Computed values

ωB97M-V//r2SCAN+rVV10 run on HfF₄ (100), reaction Hf(dmae)* + 3 F* → Hf vacancy + HfF3(dmae)(g) (dmae = 2-dimethylaminoethoxide) at a top Hf atom (originally bonded to 6 F), simulation cell with a 1.52 nm² cross-section parallel to the surface (remark: not checked against measurements) finished: desorption energy (E_des) of the etch product = 4.58 eV
G0W0@ωB97X-D3(BJ)//ωB97X-D3(BJ) run on gaseous α-terpinene, name: 1-isopropyl-4-methyl-1,3-cyclohexadiene finished: electron binding energy of occupied level 19, numbered downward from the highest with degenerate levels taken together = 19.7 eV
G0W0@ωB97X-D3(BJ)//ωB97X-D3(BJ) run on gaseous SnH2I2, name: dihydridodiiodotin (remark: not checked against measurements) finished: electron binding energy of occupied level 8, numbered downward from the highest with degenerate levels taken together = 21.7 eV
DFT (r2SCAN) run on amorphous Ga-Zn oxide (Ga:Zn = 1:5), Ga atom (bonded to 5 O; to 4 O without the defect; 3.39 Å from the defect) at an O vacancy holding one H (charge +1; as H on metal; the missing O was bonded to 2 Ga and 1 Zn; nearest metals Ga at 1.7 Å, Zn at 2.0 Å, Ga at 2.9 Å, Zn at 3.1 Å and Ga at 3.4 Å) (remark: such values missed their lab check; a learned potential made the glass) finished: gallium-71 quadrupolar coupling C_Q = -23.1 MHz, electric field gradient asymmetry parameter = 0.46
DFT (r2SCAN) run on Ga_As substitutional defect near the Al₂O₃/In₀.₅Ga₀.₅As(001) interface (cation-terminated In₀.₅Ga₀.₅As face), site 2.6 Å inside In₀.₅Ga₀.₅As from interface 1, where the upper (001) face of In₀.₅Ga₀.₅As, terminated by cations, meets Al₂O₃, with 2 Ga and 2 In nearest neighbours (remark: one site in one model; includes a wider rearrangement of the stack; not converged with the cell's size; its depth differs with its charge; the same calculation in HSE06 missed its lab check) finished: energy of the +2/0 transition level relative to the valence-band edge of In₀.₅Ga₀.₅As = 0.05 eV
DFT (r2SCAN) run on zinc-blende BP (F-43m), H on P's site, charge +2, H relaxed off the site finished: on-site IFC of H (softest axis) = 2.3 eV/Å², on-site force constant of H along the intermediate principal axis = 2.3 eV/Å², on-site IFC of H (stiffest axis) = 15.7 eV/Å²
r2SCAN+rVV10 run on β-Si₃N₄(0001) functionalized with NH₂ at 6.0/nm² and NH at 6.0/nm², band of the antisymmetric N-H stretch of weakly hydrogen-bonded NH2 bonded to Si (5 modes per cell) at the reacting site after the step N-H* + MoF6 → N-MoF5* + HF, cell covering 1.5 square nanometres (remark: not checked against measurements; other bonds also changed, which the equation doesn't show; the product may have lower forms) finished: integrated IR absorption intensity per cell, polarised along the surface normal = 14 km/mol
DFT (r2SCAN) run on a-Ga-Zn-O (cation ratio Ga:Zn = 1:1), O atom (bonded to 2 Ga; to 2 Ga and 1 Zn without the defect; 1.58 Å from the defect) at interstitial H (charge -1; as a hydroxyl; nearest metals Zn at 2.2 Å, Ga at 2.5 Å, Zn at 2.5 Å, Zn at 2.7 Å and Ga at 3.0 Å) (remark: not checked against measurements; a learned potential made the glass; metals trap two of the electrons; without the cell's charged background, about 0.2 eV higher per unit of positive charge; with the core hole its sign may differ) finished: O 1s binding energy shift in the initial-state approximation, relative to the O mean in the pristine film = -0.69 eV, defect-induced initial-state shift in the O 1s binding energy of the same atom = -0.81 eV
hybrid DFT (HSE06) run on m-phase ZrO₂ (P21/c) containing zinc at 6.25% and molybdenum at 6.25% of all cations, zero external stress, random alloy modelled by one Zr₂₈Zn₂Mo₂O₆₄ SQS (remark: not checked against measurements) finished: average high-frequency dielectric constant ε∞ = 4.65
hybrid DFT (HSE06) run on GaN capped with SiO₂ on its polar surfaces, O atom (bonded to 1 Si at 1.60 Å and 1 Ga at 1.80 Å with an angle of 119°; 5.8 Å from the defect's centre; 1.1 Å into the amorphous SiO2 from the interface at the Ga face (0001) of GaN) at an O vacancy with added H (charge +1; 0.9 Å into the amorphous SiO2 from the interface at the Ga face (0001) of GaN) in a stack (remark: one small model of the interface) finished: IAO atomic charge of oxygen in the electronic ground state = -0.88 e
hybrid DFT (HSE06) run on rhombohedral lanthanum aluminum oxide (R3̄c, rhombohedral), scandium-on-aluminum substitution, global-minimum configuration found for each charge state (remark: not checked against measurements) finished: (0/+) thermodynamic transition level above the valence band edge = 0.11 eV
r2SCAN+rVV10 run on pristine Mo(110), band of the bend of CH bonded to two C and Ru (the 5th highest in wavenumber of 6 such; 2 modes per cell) at the reacting site after the step RuCp2 → Ru(C5H5)* + C5H5*, cell covering 1.1 square nanometres (remark: not checked against measurements; the product may have lower forms) finished: integrated IR absorption intensity per cell, polarised along the surface normal = 0.0 km/mol
PBEsol on HSE06 geometries run on wurtzite GaN (P63mc), Mo on Ga's site, charge +2, spin 1/2, about Cs symmetry, nucleus: N with 1 Mo at 1.93 Å and 3 Ga at 2.03 Å, 1.93 Å from the atom with the most spin finished: ¹⁴N isotropic hyperfine coupling constant = -2.21 MHz, axial part b of the ¹⁴N hyperfine interaction (A∥ = a_iso + 2b) = 2.46 MHz, CQ(¹⁴N) = 0.73 MHz, spin-up minus spin-down electron count in the atom's Voronoi cell = 0.050 electrons
ωB97M-V/C-PCM//B3LYP-D4 run on OH⁻ attack on a SiF₃-OSiH₃ cluster representing SiO₂ with Si–O bond rupture in aqueous medium, microsolvated with 1 extra H2O, 1 mol·L⁻¹ etchant, associative (via adduct) (remark: this method missed its lab check; no saddle was found, so a constrained structure stands in for it; with so few waters the separated reactants lie too high, so the etchant seems too reactive) finished: first transition-state free energy with respect to infinitely separated reactants (silicon–oxygen bond formation and hydrogen transfer, 25 °C) = 31.7 kJ mol⁻¹
DLPNO-CCSD(T)/CBS//B3LYP-D4 plus ωB97M-V/SMD solvation run on reaction HOCl + [SiH₂(OH)(BH₃)]⁻ → HCl + [SiH₂(OH)(OBH₃)]⁻ in aqueous solution, 1 molar in pure water, molecules treated as undissociated, explicit solvent omitted (remark: checked against only a few measurements; continuum solvation is poor at so high a charge) finished: ΔG of reaction (25 °C) = -398.6 kJ mol⁻¹
r2SCAN+rVV10//rev-vdW-DF2 run on the reaction WCl5* + H* → WCl4* + HCl* on Si-terminated tetragonal WSi2(112) precovered with 7.2 H per nm², 1.24 nm² cell (remark: the same calculation in rev-vdW-DF2 missed its lab check on clean surfaces' barriers; the layer rearranges into a higher form than its reference, and a lower one may exist; the barrier may be too low, as DFT didn't follow the whole path; DFT didn't follow the whole path) finished: transition-state energy relative to the separately adsorbed reactants = 1.64 eV
binary-encounter-Bethe (BEB) theory on G0W0 levels//ωB97X-D3(BJ) run on gaseous GaMe3(PMe3), name: trimethyl(trimethylphosphine)gallium (remark: not checked against measurements) finished: total ionization cross section at an incident electron energy of 10 eV = 0.524 Å², total ionization cross section at an incident electron energy of 12 eV = 1.53 Å², total ionization cross section at an incident electron energy of 15 eV = 4.37 Å², total ionization cross section at an incident electron energy of 20 eV = 10.6 Å², total ionization cross section at an incident electron energy of 30 eV = 19.4 Å², total ionization cross section at an incident electron energy of 50 eV = 25.9 Å²
LAK on r2SCAN geometries run on a-In-Zn-O (cation ratio In:Zn = 1:2), Zn atom (bonded to 4 O; 2.29 Å from the defect) at an O vacancy with two H 4.1 and 4.2 Å away (charge 0; as two H on metals; the missing O was bonded to 4 In; the metals nearest to the vacant site are In at 2.3 Å, In at 2.6 Å, In at 2.6 Å, In at 2.8 Å and Zn at 3.0 Å) (remark: such values missed their lab check; a learned potential made the glass; the sign means little, as η is near 1) finished: ⁶⁷Zn C_Q = -24.4 MHz
LAK on r2SCAN geometries run on amorphous In-Ga-Zn oxide (In:Ga:Zn = 1:1:2), Zn atom (bonded to 4 O at 1.91 to 2.03 Å), defect-free, quenched sample 7 (remark: such values missed their lab check; a learned potential made the glass) finished: ⁶⁷Zn C_Q = 35.6 MHz
r2SCAN with HSE06 band edges run on Ga₃AlP₄ (P4̄3m, cubic), cerium-on-aluminum substitution, alloy with ordered site occupancies (remark: such peaks were too low in GaN; not checked against measurements) finished: emission peak energy for radiative electron capture in charge state +1 = 1.49 eV
ωB97M-V//ωB97X-D3(BJ) run on gas-phase ligand exchange CoCl2 + Al(N(CH3)2)3 → Co(N(CH3)2)Cl + Al(N(CH3)2)2Cl (remark: not checked against measurements; the saddle lies below the separated products; part of the path wasn't followed, so the barrier may be higher) finished: transition-state enthalpy at 298 K (relative to the separated reactants, quartet path) = -102.0 kJ/mol
DFT (r2SCAN) run on ZrN (zirconium mononitride) (Fm3̄m, cubic), zirconium vacancy at a coherent twin boundary lying on a (111) cation plane finished: relaxation volume far from the fault = -3.1 Å^3
transition-state theory on r2SCAN+rVV10 run on non-crystalline Si₂N₂O with functional groups at areal densities of 1.7 nm⁻² (NH₂), 3.4 nm⁻² (OH) and 3.4 nm⁻² (NH), etch step (*NH)2(*O)SiF + HF(g) + H2O(g) → (*NH)2SiF2 + *OH + H2O(g) (HF breaking the Si-O back bond, with H2O as the proton's relay), Si–F = 1.59 Å, Si–O = 1.64 Å and Si–N = 1.69/1.71 Å at the reacting Si before scission of its 1.64 Å bond, 1.18 nm² supercell (remark: this method missed its lab check on barriers; a lower path may exist; a proton is already shared or passed in the adsorbed state; its edge-sharing tetrahedra may be unusually reactive; one patch of a glass that a learned potential made; one site of one small amorphous model; the surface is metastable, as it has a lower form) finished: log10(k/s⁻¹) for barrier crossing from the adsorbed state at 25 °C = -26.4, log10(k/s⁻¹) for barrier crossing from the adsorbed state at 250 °C = -9.9, log10(k/s⁻¹) for barrier crossing from the adsorbed state at 600 °C = -1.1
DFT (r2SCAN) run on a-In–Ga–Zn–O with cation ratio In:Ga:Zn = 2:1:3, O atom (bonded to 1 In and 2 Ga; 3.90 Å from the defect) at an O vacancy (charge +2; the missing O was bonded to 1 In, 1 Ga and 2 Zn; nearest metals Zn at 2.2 Å, Ga at 2.3 Å, Zn at 2.4 Å, In at 2.6 Å and Zn at 3.4 Å) (remark: such values missed their lab check; a learned potential made the glass) finished: nuclear quadrupole coupling constant C_Q of ¹⁷O = 4.04 MHz, electric field gradient asymmetry parameter = 0.14
ωB97X-D3(BJ) run on reactant complex (RC) of the protolysis GeCl(OH)₃(g) + H₂O(g) → Ge(OH)₄(g) + HCl(g), singlet spin state finished: relative entropy at 298 K and 1 bar (vs. separated reactants) = -136.3 J/(mol K), Hirshfeld partial charge summed over the first reactant's atoms = -0.05 e
hybrid DFT (HSE06) run on vacant N site near the boundary between Al₂SiO₅ and GaN(0001), d = 6.1 Å from interface 2 into GaN, (0001̄) N-face of GaN abutting Al₂SiO₅, NN: 4 Ga (remark: one site in one model; one charge is only metastable; this method missed its lab check; includes rebonding) finished: ΔQ (+1/-1) = 10.8 amu^½ Å
HSE06 ΔSCF on r2SCAN geometries run on hexagonal La2O3 (P-3m1), F on O's site next to Ge on La's site, charge 0, on the O site with 4 La at 2.37 to 2.45 Å, atom: Ge with 3 O at 1.91 to 2.06 Å, part of the defect (remark: such values missed their lab check) finished: Ge 2p core-level binding energy shift relative to substitutional Ge on the La site in charge state +1 = -1.25 eV
r2SCAN ΔSCF run on diamond-cubic Ge (Fd-3m), In on Ge's site next to interstitial Li, at the measured lattice, charge 0, atom: In with 4 Ge at 2.51 to 2.60 Å and 1 Li at 2.59 Å, part of the defect (remark: such values missed their lab check, which had only other elements; one k-point can split like atoms by about 0.3 eV) finished: In 3d core-level binding energy shift relative to substitutional In on the Ge site in charge state -1 = 0.43 eV, initial-state contribution to the In 3d core-level shift relative to substitutional In on the Ge site in charge state -1 = 0.45 eV, final-state component of the In 3d CLS (vs. In_Ge with q = -1) = -0.02 eV
r2SCAN+rVV10 run on amorphous SiO_x network with stoichiometry x = 1.5 (represented by Si₄₄O₆₆), reaction Si-O + HCl → Si-Cl + H-O of one molecule with one Si-O bond, for one 1.66 Å bond between the attacked Si (bound to 2 O, 2 Si) and the leaving O (bound to 2 Si, bond angle 145°), selected for a low-energy transition state (remark: this method missed its lab check on reaction energies; the glass is a bond-switching model) finished: overall reaction energy from the free gas molecule and guest-free glass to the product (negative if downhill) = -0.10 eV
RPBE//rev-vdW-DF2 run on CoH(PF₃)₄* → Co(PF₃)₄* + H* on Si-precovered Co/Si-terminated CoSi(100) (14.1 Si/nm²), 1.56 nm² of surface per periodic cell (remark: the surface itself rearranges; the reactant is unbound in this method, so this means little) finished: transition-state energy relative to the adsorbed reactant = 0.44 eV
r2SCAN + a Boltzmann size-effect model run on Nb₅B₆ (Cmmm, orthorhombic), top surface (010), transport within that plane at right angles to [100], monocrystalline, completely diffuse boundary scattering, cell chosen with a < b (remark: not checked against measurements; its bulk resistivity comes from a calculation that missed its lab check) finished: thin-film resistivity at 295 K and 5 nm thickness = 24.6 μΩ·cm, thin-film resistivity at 295 K and 10 nm thickness = 19.5 μΩ·cm, thin-film resistivity at 295 K and 20 nm thickness = 16.5 μΩ·cm
rev-vdW-DF2 on r2SCAN+rVV10 geometries run on hydrogenated amorphous silicon carbide (SiC:H) with 42% H (modelled as Si40C44H60), reaction Si-C + HCl → Si-Cl + H-C of one molecule with one Si-C bond, at one 1.88 Å bond picked for a low transition state, with the attacked Si bonded to 3 C and 1 Si, and the leaving C to 2 H and 2 Si at angles of 111°, 111° and 112° to the bond (remark: not checked against measurements; the glass is a bond-switching model) finished: E(pre-reaction complex) − E(empty glass) − E(free molecule) = -0.31 eV